Computed values

Crystal & Case & Method & Remark & E$_{d}$ (any lasting lattice damage) [eV] & E$_{d}$ (Frenkel defect, not necessarily of the primary knock-on atom) [eV] \\
\hline
BN & knocked-on boron atom, hexagonal BN structure, atom with 3 N neighbours, 192 atoms at 0 K, lattice from r2SCAN+rVV10, recoil direction [-0.46 -0.54 1 -0.4] (46° from a bond), passing 1.0 Å from the N atom 1.0 Å along the path & r2SCAN molecular dynamics & not checked against measurements & 23.7 & 23.7 \\
WSe$_{2}$ & knocked-on tungsten atom, 2H, PKA with 6 Se neighbours, 150 atoms, T = 0 K, r2SCAN+rVV10 lattice, ≈3° from the reverse of one bond vector, 42° from the closest bond vector, θ$_{c}$ = 47°, passing 1.4 Å from the Se atom 3.9 Å ahead & r2SCAN molecular dynamics & not checked against measurements & 23.7 & 23.7 \\